DFT results

bare WC(0001), ending in W versus methylated amorphous SiO2 (a model of SiOCH), with 2.8 Si-CH3 and 1.4 OH per nm², initial uptake of bis(ethylcyclopentadienyl)ruthenium with no inhibitor, precursor gas at 10 Pa by transition-state theory on r2SCAN+rVV10 (no better than guessing on published processes) (remark: this method missed its lab check on sticking probabilities; first steps on ideal surfaces, not a film's selectivity; one patch of a glass that a learned potential made; the slab may have a lower form; this approach missed its lab check on selectivity; uptake on SiOCH may be too high; uptake on WC(0001) may be too high) => log10 of the uptake rate on WC(0001) over that on SiOCH (250 °C) 18.6, log10 of the uptake rate on WC(0001) over that on SiOCH (350 °C) 15.6